First-principles data

With rev-vdW-DF2, we obtain for monoclinic ordered Mo0.75W0.25Te0.5S0.5Se (space group No. 6) an E_form of -0.6 eV atom⁻¹.